Cs4SnGeBr12 (R-3m), +2.25% shear strain between [1-100] and [0001] by DFT-PBEsol → calculated direct gap E_g,dir 0.957 eV